Calculated properties

| compound | system | functional | remark | result |
|---|---|---|---|---|
| aqueous YF2(H2O)-OY(OH)2(H2O) + F⁻ reaction (Y–O cleavage, Y2O3 cluster model) | 3 further explicit waters, etchant at 1 mol/L, a path on which the metal first binds the new group | LC-ωPBE-D3(BJ)/SMD//B3LYP-D4 | this method missed its lab check; the metal has fewer neighbors than in many solids, so may react far more easily than its film; the metal may hold too few waters; ωB97M-V's barriers on metals are below measured ones; forms with a further bridge, which can be much lower, were left out | largest free energy barrier at 25 °C measured from the reactants or any preceding minimum 43.5 kJ mol⁻¹; decadic logarithm of the Eyring–Polanyi rate per bond in s⁻¹ at 25 °C with etchant at 1 mol dm⁻³ 5.2 |
| Ru(dmbd)(CO)3 adsorbed on Ru(0001) precovered with 7.5 H per nm² | 1.59 nm² cell, dmbd: 2,3-dimethylbutadiene | rev-vdW-DF2 | this method missed its lab check on clean surfaces; a ligand is bound by another atom than usual | surface binding energy of the adsorbate, E_b (negative if bound) -3.50 eV |
| amorphous InGaZnO4 with an OH coverage of 6.9 nm⁻² | etch step *Ga + *OH + HF(g) + HF(g) → *Ga-F + HF(g) + H2O(g) (HF turning OH into H2O, with a second HF as the proton's relay, with its F going to Ga), 1.16 nm² cell | r2SCAN+rVV10 | one patch of a glass that a learned potential made; the saddle covers only a later part of the step; the surface is metastable, as it has a lower form | lower bound on the magnitude of the transition-state imaginary frequency 45 1/cm |
| amorphous phase of In-Ga-Zn-O with 3:1:1 cation stoichiometry | O atom (bonded to 2 In and 2 Zn; to 2 In and 1 Zn without the defect; 3.25 Å from the defect) at an O vacancy holding one H (charge -1; as H on metal; the missing O was bonded to 2 In and 1 Zn; nearest metals In at 1.6 Å, In at 2.1 Å, In at 2.2 Å, Zn at 2.6 Å and Zn at 3.1 Å) | r²SCAN | not checked against measurements; a learned potential made the glass; it may ionize in a larger cell; metals trap two of the electrons, and in HSE06 such forms are almost never as stable as charge +1; without the cell's charged background, about 0.2 eV higher per unit of positive charge; with the core hole its sign may differ | ΔE_B(O 1s, initial state) with respect to the pristine-film O average -0.20 eV; O 1s binding energy shift in the initial-state approximation, relative to the same atom without the defect 0.22 eV |
| H-containing amorphous SiOCN (11 at.% H, simulated as Si40O40N18C10H14) | one NO molecule, at one cell's bottleneck, in a ring of 10 Si, 2 C, 2 N and 6 O atoms, centred 2.16 Å from the nearest atom of the undisturbed glass, closest contact N to O 2.30 Å | transition-state theory on r2SCAN+rVV10 | not checked against measurements; the glass is a bond-switching model; the search can miss sites where the gas takes an electron or reacts; uncertain by an order of magnitude or more; a real film may be far more permeable | decadic logarithm of the gas permeability coefficient in mol·m⁻¹·s⁻¹·Pa⁻¹ for that cell at infinite dilution and 200 °C -19.9; decadic logarithm of the gas permeability coefficient in mol·m⁻¹·s⁻¹·Pa⁻¹ for that cell at infinite dilution and 400 °C -18.4 |
| TiF4 adsorbate on the silicon-terminated (111) face of TiSi2 in the C54 structure | - | rev-vdW-DF2 | this method missed its lab check on binding energies | adsorption Gibbs free energy ΔG_ads(T, p) at T = 200 °C and p = 10 Pa, harmonic approximation 0.86 eV; adsorption Gibbs free energy ΔG_ads(T, p) at T = 300 °C and p = 10 Pa, harmonic approximation 1.08 eV; adsorption Gibbs free energy ΔG_ads(T, p) at T = 400 °C and p = 10 Pa, harmonic approximation 1.28 eV |
| amorphous phase of In-Ga-Zn-O with 3:1:2 cation stoichiometry | O atom (neighbours Ga at 1.82 Å (which has 4 O), In at 2.12 Å (5 O), In at 2.20 Å (6 O); 3.98 Å from the defect) at interstitial H (charge -1; as H on metal; nearest metals In at 1.8 Å, In at 2.0 Å, In at 2.8 Å, In at 3.0 Å and In at 3.4 Å) | r²SCAN | not checked against measurements; a learned potential made the glass; usually not the lowest form at this charge; includes a lasting rearrangement of the glass; without the cell's charged background, about 0.2 eV higher per unit of positive charge; with the core hole its sign may differ | ΔE_B(O 1s, initial state) with respect to the pristine-film O average -0.12 eV; O 1s binding energy shift in the initial-state approximation, relative to the same atom without the defect -0.62 eV |
| bare wurtzite ZnO(10-10) | ordered monolayer of the phosphonic acid C18H39O3P (R-PO(OH)2 → RPO3H* + H*, R = octadecyl, H* on a surface anion) | r2SCAN+rVV10 on rev-vdW-DF2 geometries | not checked against measurements; a small difference, which magnifies errors; at one density or more, a proton has passed between the heads, so the equation gives their average form | grafting energy per additional molecule between grafting densities of 2.98 and 3.98 nm⁻² (negative = favourable) -3.6 eV |